First-principles data

Compound  Symmetry  Case  experiment  Theory  Remark  Result
Cu  Fm-3m  W-Cl pair (W on Cu's site and Cl on Cu's site), 108-site supercell  -  DFT-r2SCAN  not checked against measurements; only an order of magnitude, with no vibrational entropy  common logarithm of the equilibrium pair formation constant at 100 °C (pairs over the product of unbound solutes, each normalised per host atom, at infinite dilution) 2.8; common logarithm of the equilibrium pair formation constant at 400 °C (pairs over the product of unbound solutes, each normalised per host atom, at infinite dilution) 2.2
Hf0.5Zr0.5O2:(In,Nb) in the polar Pca2₁ phase, on 12.5% and 12.5% of cation sites respectively  -  stress-free, one SQS (Hf12Zr12In4Nb4O64), homogeneous switching, polar layers become spacers and spacers become polar  -  HSE06 on r2SCAN+rVV10 geometries  another path to the same state is lower  calculated bandgap energy (at the transition state) 5.0 eV
aqueous-phase oxidation of the Ge-H bond in the Ge(GeH3)3-H cluster model of Ge by the HO2⁻ anion  -  microsolvated by 3 additional waters, 1 mol/L etchant, concerted oxidation  -  r2SCAN-D4/SMD//B3LYP-D4  this method missed its lab check; ωB97M-V's barriers for Ge and SiGe are far above those from measured etch rates  overall free-energy barrier ΔG‡ (25 °C, largest climb from the reactants or any earlier minimum) 68.6 kJ mol⁻¹; common logarithm of the transition-state theory (TST) rate per bond per second in 1 molar etchant at 25 °C 0.8
cyclo[CH2CH2CH2CH2CH]* → cyclo[CH2CH2CH2CHCH]* + H* on N/Ti-terminated TiN(100)  -  -  -  rev-vdW-DF2  this method missed its lab check  E_a from the adsorbed reactant 1.06 eV
low-density a-InGaZnO4 model with ρ = 5.53 g·cm⁻³  -  In atom (neighbours O at 2.02, 2.07, 2.08 and 2.10 Å; nearest metal Zn at 3.20 Å; 4.49 Å from the defect) at an O vacancy holding one H (charge 0; as H on metal; the missing O was bonded to 1 In and 2 Zn; nearest metals Zn at 1.3 Å, Zn at 2.1 Å, In at 2.1 Å, Ga at 3.1 Å and Zn at 3.7 Å)  -  DFT-r2SCAN  not checked against measurements; a learned potential made the glass; it may ionize in a larger cell; this method's Ga and In couplings were 30 to 70% too small in two measured radicals; the isotropic part lacks core polarization; this form is never the stable one in HSE06  isotropic hyperfine interaction with the indium-115 nucleus 152 MHz; smallest-magnitude eigenvalue of the In-115 hyperfine matrix 150 MHz; principal value of A(¹¹⁵In) with the second-largest magnitude 151 MHz; ¹¹⁵In HFCC (largest-magnitude principal component) 155 MHz
(001) face of bare monoclinic WO3  -  ordered monolayer of the sulfonic acid C18H38O3S (R-SO3H → RSO3* + H*, R = octadecyl, H* on a surface anion)  -  BEEF-vdW on rev-vdW-DF2 geometries  not checked against measurements; a small difference, which magnifies errors; at one density or more, protons moved, so the layer isn't quite the equation's product  differential reaction energy per molecule from 1.84 to 3.69 molecules/nm² (negative = favorable) -2.0 eV
α-quartz silicon dioxide  -  nearest-neighbor Cu_i–N_O pair, charge +2, spin 1, about C1 symmetry, nucleus: O with 2 Si at 1.64 to 1.66 Å, 2.52 Å from the atom with the most spin  -  DFT-HSE06  -  local p-channel spin population (PAW-sphere projection) 0.045 electrons
hydrolysis of the Si–Cl bond of SiH3-Cl in water  -  in neat water with 3 additional explicit waters, associative route  -  ωB97M-V/SMD//B3LYP-D4  this method missed its lab check  gas-phase electronic term ΔE‡_gas of the Gibbs energy of activation at 25 °C 45.9 kJ mol⁻¹; solvation contribution to the Gibbs free energy of activation (implicit solvent, 25 °C) -60.5 kJ mol⁻¹; zero-point energy contribution to the Gibbs free energy of activation at 25 °C -0.5 kJ mol⁻¹; thermal enthalpy part of the Gibbs energy barrier at 25 °C -0.9 kJ mol⁻¹; −TΔS‡ at 25 °C 38.2 kJ mol⁻¹
gas-phase dissociative electron attachment e⁻ + Mo(CO)3(CNMe) → Mo(CO)2(CNMe)⁻ + CO  -  CNMe: methyl isocyanide  -  PBE0-D3(BJ)//ωB97X-D3(BJ)  not checked against measurements  thermochemical threshold at 0 K 0.95 eV
gaseous Mo(CO)(NH3)  -  name: ammine(carbonyl)molybdenum  -  B2GP-PLYP-D3(BJ)//ωB97X-D3(BJ)  not checked against measurements  IP_vert 5.57 eV; adiabatic ionization potential 5.28 eV; vertical electron affinity 0.46 eV; electron affinity E(optimized neutral) − E(optimized anion) 0.50 eV; vertical detachment energy of the anion 0.49 eV
splitting of a free SbO(OH)2 molecule into neutral Sb(OH)2 and O fragments  -  -  -  ωB97M-V//ωB97X-D3(BJ)  not checked against measurements  bond cleavage energy at 0 K 3.24 eV
amorphous Ga-Zn oxide (Ga:Zn = 1:1)  -  O atom (bonded to 2 Ga and 2 Zn; 2.71 Å from the defect) at interstitial H (charge -1; as H on metal; nearest metals Zn at 1.6 Å, Ga at 2.2 Å, Ga at 2.4 Å, Ga at 2.9 Å and Ga at 3.0 Å)  -  DFT-r2SCAN  such values missed their lab check; a learned potential made the glass; usually not the lowest form at this charge  nuclear quadrupole coupling constant C_Q of ¹⁷O 2.67 MHz; quadrupolar asymmetry 0.24
acid dissociation [ZrF3(OH)(H2O)4] ⇌ [ZrF3(OH)2(H2O)]⁻ + H⁺ + 2 H2O in water  -  -  -  r2SCAN-D4/SMD//B3LYP-D4 with no outer waters and a literature proton hydration energy  the same calculation in ωB97M-V/SMD missed its lab check; the method's mean absolute error on like measurements is 4.0 log units  acid dissociation constant (pKa) at 25 °C 1.9
wurtzite aluminum nitride  -  P_Al defect, +2 charge state, 1 × 10²⁰ defects per cm³, excluding scattering by free carriers, isotropic average  -  PBEsol (partly with r2SCAN force constants) + T-matrix and Boltzmann transport  the same calculation in r2SCAN missed its lab check on dopants that give free carriers; the defect's scattering is probably a little low  phonon thermal conductivity at room temperature with defect-induced force-constant changes but no mass difference 233 W/m-K
monoclinic zirconium oxide  -  nearest-neighbor O_i–H_i pair, charge -1, C1 symmetry, local vibrational mode: the 3rd highest of 3, a bend or wag of H across its bond to O  -  DFT-r2SCAN  may lie within the host's longitudinal optical band  isotopic shift in harmonic frequency when the defect's ¹⁶O is replaced by ¹⁸O -4.4 1/cm
reaction SiN* → N* + Si* on Si-terminated MnP-type RhSi(011) (axes b < a < c)  -  -  -  RPBE//rev-vdW-DF2  not checked against measurements  reaction energy for separately adsorbed reactants and products 0.65 eV
Mo(321) surface under thermal ALD of Mo with Mo(C6H6)2, O2 and H2 supplied in turn  -  doses: 10 Pa for 2 s then 100 Pa for 10 s then 100 Pa for 10 s, with 5 s purges  -  a mean-field microkinetic model on RPBE//rev-vdW-DF2 (worse than guessing on published processes)  this model missed its lab check; every site acts as a step edge in the model; the precursor already loosens a ligand as it lands; the model has no sink for the precursor's carbon, so any that stays limits growth; saturation is unsure, as dense layers rebuild the surface; no growth of Mo, with solid Mo4O11 favoured; that may be false, as this functional puts deposition too far uphill; the lack of growth may be false, as a ligand can't leave in the model  net GPC (Mo, 100 °C) 0.00 atoms/nm²; net GPC (Mo, 200 °C) 0.00 atoms/nm²; net GPC (Mo, 300 °C) 0.00 atoms/nm²
TeH⁺ + NCO⁻ channel in the electron-impact ion-pair dissociation of gas-phase TeH(NCO)  -  -  -  r2SCAN-D4//ωB97X-D3(BJ)  not checked against measurements  thermochemical threshold at 0 K 8.02 eV
SiF(NH2)2 → SiF(NH2) + NH2 (gas phase)  -  -  -  PBE0-D3(BJ)//ωB97X-D3(BJ)  not checked against measurements  bond cleavage energy at 0 K 2.58 eV
SiHCl3 adsorbed on Si/Ti-terminated Ti5Si3(0001)  -  -  -  RPBE//rev-vdW-DF2  the same calculation in rev-vdW-DF2 missed its lab check on binding energies; its magnetic state may differ from rev-vdW-DF2's; the program warned about an electronic state  adsorption Gibbs free energy ΔG_ads(T, p) at T = 200 °C and p = 10 Pa, harmonic approximation -0.13 eV; adsorption Gibbs free energy ΔG_ads(T, p) at T = 300 °C and p = 10 Pa, harmonic approximation 0.13 eV; adsorption Gibbs free energy ΔG_ads(T, p) at T = 400 °C and p = 10 Pa, harmonic approximation 0.38 eV
titanium monocarbide  No. 225  cleavage fracture on (100) planes, cleaved between atomic layers 2.16 Å apart, each surface terminated by both Ti and C  -  DFT-r2SCAN  not checked against measurements  Griffith work of fracture after relaxation in a 1×1 in-plane cell (both fracture surfaces together) 3.56 J/m²; rigid decohesion energy (sum over both surfaces, no relaxation) 3.83 J/m²; maximum traction under rigid separation 31.6 GPa; critical opening δ_c at peak cohesive stress 0.45 Å; ideal work of separation per severed bond (no relaxation) 1.12 eV
Mo atom inserted into amorphous HfAl2O5  -  q = +1 e, Fermi level in mid-gap, arithmetic mean over the global-minimum sites of the cells  -  r2SCAN+rVV10 on r2SCAN geometries  not checked against measurements; a learned potential made the glass; charge or spin leaves the guest in some cells; the glass settled further in some cells  dissolution energy relative to bulk Mo 3.21 eV; solution energy relative to a free Mo atom -2.78 eV
nickel disilicide  No. 225  carbon atoms randomly occupying silicon lattice sites, concentration 4% on the silicon sublattice, 2.9 per 100 sites overall  -  DFT-PBEsol  -  typical C–C nearest-neighbor distance 3.59 Å; typical d_NN(C→Ni) 2.22 Å; typical d_NN(C→Si) 2.57 Å; typical Ni–Ni nearest-neighbor distance 3.76 Å; typical d_NN(Ni→Si) 2.31 Å; typical Si–Si nearest-neighbor distance 2.65 Å
HfAu  P4/nmm  -  a = 3.46 Å (TiCu type (B11))  DFT-PBEsol  -  lattice parameter a 3.465 Å; lattice constant c 6.278 Å
monoclinic HfO2  P21/c  interstitial H next to interstitial H, charge +1, spin 1/2, about C1 symmetry, nucleus: H with 1 O at 0.98 Å and 1 Hf at 2.37 Å, part of the defect, 3.11 Å from the atom with the most spin  -  r2SCAN on HSE06 geometries  this charge is never the stable one  ¹H Fermi contact coupling 0.74 MHz; ¹H anisotropic hyperfine constant b (A∥ = a + 2b) 1.08 MHz; Voronoi atomic spin population ρ 0.003 electrons
the reaction cyclo[CH(SiH2)CHCHCHCH]* → cyclo[CH(SiH)CHCHCHCH]* + H* on Si-terminated ZrSi2(021) (axes c < a < b)  -  -  -  rev-vdW-DF2  -  Si-H bond length in the transition state (breaking bond) 2.22 Å; magnitude of the TS imaginary frequency with the slab atoms held fixed 226 1/cm; net charge on the adsorbate at the saddle point (Bader partitioning) -1.22 e; ΔE_ZPE‡ for the forward reaction -0.10 eV
SiMe3(OMe) adsorbed on Si(100)-(2×1), with one H on each dimer atom  -  associative (non-dissociative) adsorption at 0.85 nm⁻²  -  RPA+rSE@PBEsol//r2SCAN+rVV10  not checked against measurements  adsorption energy E_ads (negative = exothermic) -0.34 eV
titanium trialuminide  No. 139  V_Ti–F complex, fluorine with 3 Al in its first coordination shell  -  r2SCAN+rVV10 on rescaled r2SCAN geometries  not checked against measurements  E_b of interstitial F to the vacancy (no ZPE, E_b > 0 for attraction) 1.63 eV; trapping energy of interstitial fluorine at the vacancy (positive if trapping is favourable, including r2SCAN zero-point energy) 1.65 eV
Cu at the grain boundary of a Σ3 (112)[1-10] symmetric tilt bicrystal of fcc Ir  -  sitting substitutionally on Ir positions, solute excess counted as 5.52 solute atoms per nm²  -  r2SCAN + Landauer transport  this method missed its lab check on pure metals' clean boundaries; may not be converged  change in specific resistance relative to the clean grain boundary 0.252 fΩ m²; ASR (area-specific resistance) 0.826 fΩ m²; R̄ 62.3 %; Landauer conductance per unit area 0.7536 ×10¹⁵ S/m²
bare Ru(0001)  -  reaction Ru(dmbd)(CO)3 → Ru(dmbd)(CO)3* (between the inhibitors; Ru(dmbd)(CO)3 = tricarbonyl(2,3-dimethylbutadiene)ruthenium) at a full inhibitor layer of (dimethylamino)trimethylsilane (bound by SiMe3(NMe2) → SiC5H14N* + ½ H2; 1.9 per nm²), 1.57 nm² cell  -  r2SCAN+rVV10  not checked against measurements; the inhibitors move aside, over an unknown barrier  ΔE_r for forming the adsorbed products from the non-interacting reactants -2.93 eV
a-InGaZnO (In:Ga:Zn = 4:2:3)  -  Ga atom (bonded to 4 O; 3.92 Å from the defect) at an O vacancy (charge 0; the missing O was bonded to 3 In; nearest metals In at 1.6 Å, In at 2.0 Å, In at 2.2 Å, Ga at 3.0 Å and Zn at 3.2 Å)  -  HSE06 on r2SCAN geometries  such values missed their lab check; a learned potential made the glass  ⁷¹Ga quadrupolar coupling constant C_Q 23.5 MHz
the aqueous conversion of [RuO2F2(OH)]⁻ (trigonal bipyramidal, triplet) to [RuO2F2(OH)(H2O)]⁻ (octahedral, triplet)  -  balanced by liquid water  -  ωB97M-V/SMD//B3LYP-D4 with 12 explicit outer waters and a learned potential's vibrations  not checked against measurements; unsure by about 10 kJ/mol  ΔG° at 25 °C 46.0 kJ mol⁻¹